DFT results

At the r2SCAN meta-GGA level, Bi at the coincidence interface of Mo(110) with O-terminated α-quartz SiO2(0001) (most stable site, one solute atom per 1.19 nm², matched at 17:6 surface cells, rotated by 4.7°, SiO2 strained by -0.9% and -4.3%) (remark: an idealized interface, with no sites tried inside the SiO2; the partner has distorted) shows a r_min(Bi–Mo) measured from the solute of 2.83 Å, a r_min(Bi–O) measured from the solute of 2.97 Å, a r_min(Bi–Si) measured from the solute of 3.41 Å, a QTAIM charge of the Bi solute of 0.01 e and a site volume of the Bi solute from Voronoi tessellation of 18.1 Å3.